Simulation summary

## [In(C7H6N2)(H2O)5]3+ cation in aqueous media, octahedral, singlet, ligand bound by 1 ring N, protonated at ring N; ligand, in any protonation state: benzimidazole
ωB97M-V/SMD//B3LYP-D4 with no outer waters results
WBI between In and the donor N atom in the ligand ring: 0.46
smallest WBI between In and a coordinated water molecule: 0.31
maximum indium–water bond order (Wiberg): 0.32